Simulation summary

RPBE-D3//r²SCAN+rVV10 predicts that acetic acid adsorbed on hydroxylated monoclinic ZrO2(001), with 7.5 bridging OH per nm² (coverage 0.93 per nm², intact) (remark: not checked against measurements; at best metastable, as a reacted form is lower in r2SCAN+rVV10) has an adsorption energy (negative if bound) of -1.01 eV.

rev-vdW-DF2//r²SCAN+rVV10 gives OH adsorbed on amorphous Ta2O5 with 4.7 OH per nm² (molecular adsorption, coverage 0.79 nm⁻²) (remark: not checked against measurements; one small patch, and a learned potential made the glass; the surface is metastable, as it has a lower form; at best metastable, as a reacted form is lower in r2SCAN+rVV10) an adsorption energy (negative if bound) of -1.45 eV.

HSE06-D3//r²SCAN+rVV10 predicts that SiH2Cl2 adsorbed on Ge(111), with one H on each top Ge atom (coverage 0.80 per nm², intact) (remark: not checked against measurements) has an adsorption energy (negative if bound) of -0.36 eV.

rev-vdW-DF2 predicts that MeCp-precovered Ru(0001) (2.5 ligands/nm²) with adsorbed H2 (surface cell area 1.59 nm²) (remark: this method missed its lab check on clean surfaces; an adsorbed state may be short-lived) has an adsorption energy (negative if bound) of -0.36 eV.